Simulation summary

Crystal  System  Method  Remark  Result
CsCl-type RuAl(110) / Si-terminated fluorite CoSi2(111) junction  listed from the bottom up, strained by up to 2.1%, each crystal's close-packed rows turned from the last one's by 9°  r²SCAN  an idealized interface  interlayer spacing (between the lower RuAl and the upper CoSi2) 2.01 Å; shortest Al–Si bond length across the RuAl(bottom)/CoSi2(top) interface 2.43 Å; shortest Al–Co bond length across the RuAl(bottom)/CoSi2(top) interface 2.70 Å; shortest Ru–Si bond length across the RuAl(bottom)/CoSi2(top) interface 2.24 Å; shortest Ru–Co bond length across the RuAl(bottom)/CoSi2(top) interface 2.69 Å
rock-salt TiN(001) / bcc W(110) junction  bottom-up sequence, lattice matching 12:15 (surface cells), largest strain 1.7%, in-plane rotation of close-packed rows 8° per successive crystal  r²SCAN  an idealized interface  interlayer spacing (between the lower TiN and the upper W) 2.09 Å; shortest N–W distance across the interface between the lower TiN and upper W slabs 2.11 Å; shortest Ti–W distance across the interface between the lower TiN and upper W slabs 2.66 Å
fcc Cu(111) / D513 Pd2Al3(11-20) junction  bottom-up sequence, lattice matching 20:3 (surface cells), largest strain 1.1%, in-plane rotation of close-packed rows 13° per successive crystal  r²SCAN  an idealized interface  interfacial layer separation between the bottom Cu and the top Pd2Al3 2.20 Å; shortest interfacial Cu–Al bond length, lower Cu to upper Pd2Al3 2.40 Å; shortest interfacial Cu–Pd bond length, lower Cu to upper Pd2Al3 2.52 Å
bcc Mo(110) / 3 atomic planes of Ta-terminated rock-salt TaN(111) / CsCl-type NiAl(110) junction  lowest layer named first, shared in-plane supercell holding 6:5:4 surface cells, peak strain 3.6%, angle between close-packed rows across the lower interface 19°, across the upper 25°  r²SCAN  an idealized interface  interlayer separation, lower molybdenum to TaN 2.37 Å; d_min(Mo-N) between the bottom Mo and the TaN 3.67 Å; d_min(Mo-Ta) between the bottom Mo and the TaN 2.61 Å